crystal & case & functional & remark & reactive adsorption energy relative to the gas-phase molecule (negative = exothermic) [eV] \\
\hline
MeOH adsorbed on bare hexagonal La2O3(0001) & coverage 0.83 per nm², reacted: split into CH3O (on La) and H (on La and O), 1 O-H bond opened & r2SCAN+rVV10 & other products may be lower & -0.95 \\
AlMe3 adsorbed on fluorinated α-Al2O3(0001), with 5.1 terminal F and 5.1 bridging F per nm² & coverage 0.73 per nm², reacted: split into AlC2H6 (on F) and CH3 (on Al), 1 Al-C bond opened & r2SCAN+rVV10 & not checked against measurements; counts from the monomer, though the vapour can be largely dimers; other products may be lower & -2.41 \\
H2S on unpassivated, bare Ru(0001) & coverage 0.99 per nm², reacted: split into S (on Ru) and 2 × H (on Ru), 2 S-H bonds opened & vdW-DF2 & the same calculation in r2SCAN+rVV10 missed its lab check; other products may be lower & -2.72 \\
XeF2/hydroxylated m-HfO2(-111), OH density 2.3 nm⁻² terminal and 2.3 nm⁻² bridging & coverage 0.76 per nm², reacted: split into Xe (on Hf) and 2 × F (on Hf), 2 Xe-F bonds opened & r2SCAN+rVV10 & not checked against measurements; other products may be lower & -3.61 \\
trisilylamine adsorbed on bare Si(100), with buckled dimers (p(2×2)) & coverage 0.85 per nm², reacted: split into Si3NH8 (on Si) and H (on Si), 1 Si-H bond opened & r2SCAN+rVV10 & this method missed its lab check; other products may be lower & -2.77 \\
AlMe2Cl adsorbed on α-quartz SiO2(0001) with 9.7 F per nm² & coverage 0.70 per nm², reacted: split into AlCH3FCl (with F from the surface, on F) and CH3 (on Si), 1 Al-C bond opened & RPBE-D3//r2SCAN+rVV10 & not checked against measurements; counts from the monomer, though the vapour can be largely dimers; other products may be lower & -1.12 \\
GaCl3 adsorbed on Si0.5Ge0.5(100)-(2×1), with one H on each dimer atom & coverage 0.82 per nm², reacted: its Ga on 1 Ge, 1 of its Cl on 1 Si, inserted into a surface bond, and in the surface 1 Ge-Si bond opened & ωB97M-V//r2SCAN+rVV10 & not checked against measurements; one random arrangement of the alloy; counts from the monomer, though the vapour can be largely dimers; other products may be lower & -0.98 \\
Ta(NtBu)(NEt2)3 adsorbed on hydroxylated anatase TiO2(001), with 4.7 terminal OH per nm² & coverage 0.39 per nm², reacted: TaC16H40N4 (with H from the surface, unbound) & rev-vdW-DF2//r2SCAN+rVV10 & not checked against measurements; the real surface's reconstruction is left out; other products may be lower & -1.84 \\
WF6 adsorbate on a bare β-Si3N4(0001) slab & coverage 0.67 per nm², reacted: split into WF4 (on N and Si) and 2 × F (on Si), 2 W-F bonds opened & r2SCAN+rVV10 & not checked against measurements; the surface is metastable, as it has a lower form & -6.56 \\
adsorption structure of AsH3 on unterminated cubic TaN(100), distorted & coverage 0.65 per nm², reacted: split into AsH2 (on Ta) and H (on Ta), 1 As-H bond opened & vdW-DF2 & the same calculation in r2SCAN+rVV10 missed its lab check; the thin slab distorts; the surface is metastable, as it has a lower form; other products may be lower & -1.69 \\
SiH4 adsorbate on a bare β-Ga2O3(010) slab & coverage 0.73 per nm², reacted: split into SiH3 (on O) and H (on Ga), 1 Si-H bond opened & r2SCAN+rVV10 & not checked against measurements; the surface is metastable, as it has a lower form; other products may be lower & -2.41 \\
C2H4 on unpassivated, bare Ta(110) & coverage 0.81 per nm², reacted: split into C2H2 (on Ta) and 2 × H (on Ta), 2 C-H bonds opened & vdW-DF2 & the same calculation in r2SCAN+rVV10 missed its lab check; other products may be lower & -3.16 \\
O3 on unpassivated, bare Rh(111) & coverage 1.01 per nm², reacted: split into O (on Rh) and O2 (on Rh), 1 O-O bond opened & r2SCAN+rVV10 & this method missed its lab check; other products may be lower & -5.74 \\
XeF2 on clean amorphous InGaZnO4 & coverage 0.86 per nm², reacted: split into Xe (on Zn) and 2 × F (on Ga), 2 Xe-F bonds opened & RPBE-D3//r2SCAN+rVV10 & not checked against measurements; one small patch, and a learned potential made the glass; other products may be lower & -2.39 \\
InMe3 adsorbed on Ge(100)-(2×1), with one H on each dimer atom & coverage 0.78 per nm², reacted: split into InC2H6 (on Ge) and CH3 (on Ge), 1 In-C bond opened & rev-vdW-DF2//r2SCAN+rVV10 & not checked against measurements; other products may be lower & -0.79 \\
acetylacetone (enol) adsorbed on bare TiN(111), ending in Ti & coverage 1.08 per nm², reacted: split into C5H7O2 (on Ti) and H (on Ti), 1 O-H bond opened & vdW-DF2 & the same calculation in r2SCAN+rVV10 missed its lab check; other products may be lower & -6.33 \\
AlMe3 adsorbed on W(110), with half a layer of O in threefold hollows (2×1) & coverage 0.88 per nm², reacted: split into AlC2H6 (on O) and CH3 (on W), 1 Al-C bond opened & rev-vdW-DF2 & not checked against measurements; counts from the monomer, though the vapour can be largely dimers; other products may be lower & -2.14 \\
adsorbed H2S on clean RuAl(110) & coverage 1.00 per nm², reacted: split into S (on Al and Ru) and 2 × H (on Ru), 2 S-H bonds opened & vdW-DF2 & the same calculation in r2SCAN+rVV10 missed its lab check; other products may be lower & -2.44 \\
SiH2Cl2 adsorbed on a bare CoSi2(111) slab with a Si-Co-Si surface trilayer & coverage 0.91 per nm², reacted: split into SiH2Cl (on Co and Si) and Cl (on Co and Si), 1 Si-Cl bond opened & vdW-DF2 & not checked against measurements; other products may be lower & -0.03 \\
WCl6 on unpassivated, bare Ir(111) & coverage 0.98 per nm², reacted: split into WCl5 (on Ir) and Cl (on Ir), 1 W-Cl bond opened & rev-vdW-DF2 & the same calculation in r2SCAN+rVV10 missed its lab check; other products may be lower & -3.57 \\
SiMeCl3 adsorbed on bare NiSi(010), in the setting Pnma, whose b is the shortest axis & coverage 0.89 per nm², reacted: split into SiCH3Cl2 (on Ni and Si) and Cl (on Si), 1 Si-Cl bond opened & r2SCAN+rVV10 & not checked against measurements; the thin slab distorts; the surface is metastable, as it has a lower form; other products may be lower & -2.09 \\
F2 adsorbed on a freestanding MoS2 monolayer with one S vacancy per 16 top-layer S sites & coverage 0.72 per nm², reacted: split into 2 × F (on Mo), 1 F-F bond opened & r2SCAN+rVV10 & not checked against measurements & -5.10 \\
H2S adsorbed on bare β-Mo2N(001) & coverage 0.69 per nm², reacted: split into S (on Mo) and 2 × H (on Mo), 2 S-H bonds opened & rev-vdW-DF2 & the same calculation in r2SCAN+rVV10 missed its lab check; the surface is metastable, as it has a lower form; other products may be lower & -3.73 \\
SiMe2Cl2 adsorbed on hydroxylated monoclinic ZrO2(-111), with 4.5 bridging OH per nm² & coverage 0.75 per nm², reacted: split into SiC2H6Cl (on O) and Cl (on Zr), 1 Si-Cl bond opened & ωB97M-V//r2SCAN+rVV10 & not checked against measurements; other products may be lower & -2.13 \\
hydroxylated wurtzite ZnO(0001) (5.6 bridging OH per nm²) with adsorbed HCl & coverage 0.92 per nm², reacted: split into Cl (on Zn) and H (on O), 1 Cl-H bond opened & rev-vdW-DF2//r2SCAN+rVV10 & not checked against measurements; the slab has an unscreened polarization field & -2.18 \\